Simulation summary

compound, functional, remark, energy required to break the bond at T = 0 K [eV]
the gas-phase dissociation AlMeCl2 → AlMeCl + Cl, PBE0-D3(BJ)//ωB97X-D3(BJ), not checked against measurements, 4.97
gas-phase dissociation SiMe(SiH3) → Si(SiH3) + CH3, CCSD(T)//ωB97X-D3(BJ), not checked against measurements, 3.02
the gas-phase dissociation Bi(OtBu)3 → Bi(OtBu)2 + OtBu, ωB97M-V//ωB97X-D3(BJ), not checked against measurements, 2.84
CuF + NH2 dissociation channel of the isolated CuF(NH2) molecule, r2SCAN-D4//ωB97X-D3(BJ), not checked against measurements; the double hybrid and the other functionals disagree, 3.10
MoO2(OH) + OH dissociation channel of the isolated MoO2(OH)2 molecule, ωB97M-V//ωB97X-D3(BJ), not checked against measurements, 4.53
reaction InBr3(g) → InBr2(g) + Br(g), r2SCAN-D4//ωB97X-D3(BJ), not checked against measurements, 3.12
gas-phase dissociation toluene → CH2Ph + H, r2SCAN-D4//ωB97X-D3(BJ), not checked against measurements, 3.58
the gas-phase dissociation Mo(NtBu)(NMe2)2 → Mo(NtBu)(NMe2) + NMe2, PBE0-D3(BJ)//ωB97X-D3(BJ), not checked against measurements; a ground state's spin is unsure, 2.87